First-principles data

crystal & symmetry & system & theory & calculated direct gap Eg,dir [eV] \\
\hline
Al₃PAs₂ & P3m1, #156 & - & GW (G0W0@PBE) & 2.663 \\
Sn₂GeSiO₈ & Pmmm, #47 & -1.6% [100] uniaxial strain & vdW-DF-C09 & 0.793 \\